Computed values

Crystal, Case, Functional, Remark, Energy relative to the polar form [meV per 10-atom cell]
CuInP2S6-type monolayer CuInP2S6, "ε_biaxial = -2%, nonpolar geometry using the polar state's lattice vectors", HSE06 on r2SCAN+rVV10 geometries, not checked against measurements, 165.56